Simulation summary

## Ta₂Nb₂TiN₅ (C2/m, #12)
PBEsol results
volume: 10.3 Å³/atom

## MnTiO2Br2, sheet
PBE results
max. atomic spin moment ms: 4.682 μB

## InGa₅P₆ (R3, #146)
HSE06@PBE results
theoretical VBM–CBM gap: 2.02 eV

## NaLi₃C₂O₆ (C2/m, #12), at a pressure of 8 GPa
GLLB-SC results
remark: doubtful
hole conductivity effective mass (directional harmonic mean): 2.255 m₀